Computed values

r2SCAN gives Sc2Ni4AlGe3 (space group P-4m2) an absolute value of the nuclear quadrupole coupling constant of aluminum of 5.68 MHz and a highest-frequency Al NQR line of 1.70 MHz.